When the reaction cymene* + O* → cyclo[C(C(CH3)2)CHCHC(CH3)CHCH]* + OH* on Ru(0001) (cymene: p-cymene) is calculated with rev-vdW-DF2, the transition-state C–H bond length for the bond being broken is 1.46 Å, the length of the forming H-O bond in the transition state is 1.16 Å, the abs(ν_imag) at the TS, rigid slab is 1217 cm-1, the net Bader charge of the adsorbate at the transition state is -0.98 e and the change in forward activation energy on including zero-point energy is -0.13 eV.

When the reaction CH2CC* → CHCC* + H* on Si-terminated IrSi(011) (axes b < a < c) is calculated with rev-vdW-DF2, the transition-state C–H bond length for the bond being broken is 1.52 Å, the abs(ν_imag) at the TS, rigid slab is 1038 cm-1, the net Bader charge of the adsorbate at the transition state is -1.27 e and the change in forward activation energy on including zero-point energy is -0.21 eV.

When the reaction CH3CHCH2* → CH3CHCH* + H* on Al/Ni-terminated NiAl(110) is calculated with rev-vdW-DF2, the transition-state C–H bond length for the bond being broken is 1.78 Å, the abs(ν_imag) at the TS, rigid slab is 716 cm-1, the net Bader charge of the adsorbate at the transition state is -0.71 e and the change in forward activation energy on including zero-point energy is -0.17 eV.

When the reaction cyclo[CH2CHCHCHCHCH]* → C6H6* + H* on N/Ti-terminated TiN(100) is calculated with rev-vdW-DF2, the transition-state C–H bond length for the bond being broken is 1.69 Å, the abs(ν_imag) at the TS, rigid slab is 630 cm-1, the net Bader charge of the adsorbate at the transition state is -0.53 e and the change in forward activation energy on including zero-point energy is -0.12 eV.

We ran rev-vdW-DF2 on the reaction Cu(acac)* → Cu(CH3C(O)CHC(CH2)O)* + H* on Cu(111) (acac: acetylacetonate) and found that its transition-state C–H bond length for the bond being broken is 1.70 Å, its abs(ν_imag) at the TS, rigid slab is 978 cm-1, its net Bader charge of the adsorbate at the transition state is -0.48 e and its change in forward activation energy on including zero-point energy is -0.21 eV.

We ran rev-vdW-DF2 on the reaction CH3CH2CH2CH* → CH3CH2CH2C* + H* on Mo(110) and found that its transition-state C–H bond length for the bond being broken is 1.48 Å, its abs(ν_imag) at the TS, rigid slab is 828 cm-1, its net Bader charge of the adsorbate at the transition state is -0.93 e and its change in forward activation energy on including zero-point energy is -0.07 eV.

When the decomposition of adsorbed C6H6 to an adsorbed CCHCHCHCHCH ring and an adsorbed hydrogen atom on Ir(211) is calculated with rev-vdW-DF2, the transition-state C–H bond length for the bond being broken is 1.49 Å, the abs(ν_imag) at the TS, rigid slab is 800 cm-1, the net Bader charge of the adsorbate at the transition state is -0.18 e and the change in forward activation energy on including zero-point energy is -0.19 eV.

We ran rev-vdW-DF2 on the reaction Co(iPr-amd)2* → Co(CH3CH(CH2)NC(CH3)NCH(CH3)CH3)(iPr-amd)* + H* on Co(0001) (iPr-amd: N,N'-diisopropylacetamidinate) and found that its transition-state C–H bond length for the bond being broken is 1.52 Å, its abs(ν_imag) at the TS, rigid slab is 927 cm-1, its net Bader charge of the adsorbate at the transition state is -0.68 e and its change in forward activation energy on including zero-point energy is -0.12 eV.

We ran rev-vdW-DF2 on CH2N* dissociation into HCN* and H* on the Si-terminated C49-TiSi2(021) surface (a < c < b) and found that its transition-state C–H bond length for the bond being broken is 1.67 Å, its abs(ν_imag) at the TS, rigid slab is 831 cm-1, its net Bader charge of the adsorbate at the transition state is -2.10 e and its change in forward activation energy on including zero-point energy is -0.15 eV.

We ran rev-vdW-DF2 on the reaction Rh(cod)(Cp)* + O* → Rh(cyclo[CH2CH2CHCHCH2CHCHCH])(Cp)* + OH* on Rh(111) precovered with 7.6 O per nm² (1.57 nm² cell, cod: 1,5-cyclooctadiene) (remark: the layer rearranges into a higher form than its reference, and a lower one may exist; the search may have missed a lower arrangement of the layer) and found that its transition-state C–H bond length for the bond being broken is 1.37 Å, its length of the forming H-O bond in the transition state is 1.21 Å, its abs(ν_imag) at the TS, rigid slab is 1210 cm-1, its net Bader charge of the adsorbate at the transition state is 0.05 e and its change in forward activation energy on including zero-point energy is -0.13 eV.

We ran rev-vdW-DF2 on bond scission in adsorbed CH3O yielding HCHO* + H* on the Ni/Si termination of NiSi(010) (Miller indices for b < a < c) and found that its transition-state C–H bond length for the bond being broken is 1.76 Å, its abs(ν_imag) at the TS, rigid slab is 411 cm-1, its net Bader charge of the adsorbate at the transition state is -0.99 e and its change in forward activation energy on including zero-point energy is -0.15 eV.

We ran rev-vdW-DF2 on the reaction CH3CHCHC* → CH2CHCHC* + H* on Si-terminated tetragonal WSi2(112) and found that its transition-state C–H bond length for the bond being broken is 1.49 Å, its abs(ν_imag) at the TS, rigid slab is 720 cm-1, its net Bader charge of the adsorbate at the transition state is -1.85 e and its change in forward activation energy on including zero-point energy is -0.15 eV.